Computed values

| Compound | System | Method | Remark | TS imaginary frequency (lower bound) [cm-1] |
|---|---|---|---|---|
| Si(001)-(2×1):H | reaction GeH3(g) + H* → GeH4(g) (abstraction by a radical) at a surface Ge atom next to Si, 2.36 nm² cell | r2SCAN+rVV10 | so low a frequency is only rough | 94 |